Computed values

With HSE06, we obtain for the (110) facet of AlZnPtRu (F-43m) (d_slab = 17.0 Å) (remark: doubtful: it includes the strain energy of another functional's geometry) a surface energy γ of 2.14 J/m².
With r²SCAN, we obtain for the (10-10) facet of Al3RuTi2 (P63/mmc) (d_slab = 13.2 Å) a surface energy γ of 1.69 J/m².
With LDA, we obtain for the (010) facet of WYN3 (Pmc21) (d_slab = 5.9 Å) (remark: doubtful: it includes the strain energy of another functional's geometry) a surface energy γ of 1.10 J/m².
With PBEsol, we obtain for the (100) facet of Al3Pt (Pnma) (d_slab = 10.2 Å) a surface energy γ of 1.70 J/m².
With r²SCAN, we obtain for the (010) facet of In4PAs3 (Cm) (d_slab = 6.4 Å) a surface energy γ of 0.64 J/m².
With PET-MAD-S 1.6 (machine-learned potential), we obtain for the (100) facet of In4SbSe3 (I4/mmm) (d_slab = 5.9 Å) a surface energy γ of 0.22 J/m².
With SevenNet-0 (machine-learned potential), we obtain for the (10-10) facet of In3RhIr2Mg3 (P-62m) (d_slab = 19.9 Å) a surface energy γ of 1.06 J/m².
Calculations on the (110) facet of Ag3IrY4 (P4/mmm) (d_slab = 9.9 Å) with HSE06 (remark: doubtful: it includes the strain energy of another functional's geometry) yield a surface energy γ of 1.00 J/m².
With MEAM (force field), we obtain for the (0001) surface of MnFe3 (P63/mmc) (9.7 Å film) a surface energy γ of 1.90 J/m².
Calculations on the (10-10) facet of GaCuLa (P-62m) (d_slab = 12.2 Å) with PBEsol yield a surface energy γ of 1.19 J/m².
Calculations on the (10-10) facet of Al4YMg (P-3m1) (d_slab = 9.5 Å) with HSEsol (remark: doubtful: it includes the strain energy of another functional's geometry) yield a surface energy γ of 1.13 J/m².
With PBEsol, we obtain for the (110) facet of PtIrSc2 (P4/mmm) (d_slab = 9.1 Å) a surface energy γ of 1.62 J/m².